Computed values

| formula | system | theory | remark | forward barrier [eV] | reverse barrier [eV] | reaction energy (final less initial state) [eV] |
|---|---|---|---|---|---|---|
| SiO<sub>2</sub>/Si(001) (model 3) | Si dangling bond (backed by three Si, a centre of the Pb family) near the interface, 0.9 Å into the Si from interface 1, total charge 0, reaction: Si-H + H′2 → Si-H′ + HH′ | HISS | one path at one site in one model; the same calculation in HSE06 missed its lab check | 2.79 | 2.66 | 0.12 |